compound	space group	case	theory	result
LaCo$_{3}$B$_{4}$O$_{12}$	R32, rhombohedral	+3% biaxial strain in (0001), no Poisson relaxation	HSE06	computed smallest direct gap 3.508 eV
ordered Hf$_{0.25}$Zr$_{0.75}$O$_{2}$	I$\bar{4}$2m, tetragonal	P = 12 GPa	rVV10	computed band gap 4.1 eV
Ni$_{4}$Au$_{2}$Ge$_{7}$	C2/m, monoclinic	-	PBE	volume 16 Å³/atom
ordered Sn$_{0.25}$Si$_{0.75}$	P$\bar{4}$m2, tetragonal	constrained to the GeSi$_{3}$ lattice	SevenNet-l3i5 (machine-learned potential)	elastic constant C44 28.96 GPa; Poisson's ratio (Hill average) 0.380; longitudinal speed of sound in a polycrystal 5.881 km/s; transverse speed of sound in a polycrystal 2.588 km/s; elastic Debye temperature 314.3 K